Q: What does DFT (r2SCAN) give for CrAg8 (space group I4/mmm, No. 139)?
A: The principal EFG component V_zz at the Cr site is -0.36 ×10²¹ V/m², the EFG asymmetry parameter η at the Cr site is 0.00, the absolute value of eQV_zz/h at the chromium nucleus is 1.31 MHz and the maximum chromium nuclear quadrupole resonance (NQR) frequency is 0.657 MHz.

Task: estimate the DFT (r2SCAN) result for Pd2GeSb (space group P21/c).
Answer: palladium 4d occupation number per atom 9.3, E_F-referenced center of mass of the occupied Pd 4d partial DOS -3.78 eV, germanium 4s occupation number per atom 1.5, E_F-referenced center of mass of the occupied Ge 4s partial DOS -8.82 eV, germanium 4p occupation number per atom 2.6 and E_F-referenced center of mass of the occupied Ge 4p partial DOS -3.75 eV